Calculated properties

At the DFT (r2SCAN) level, lutetium sesquioxide (Pnma) shows a magnetic moment of 0.00 μB per atom.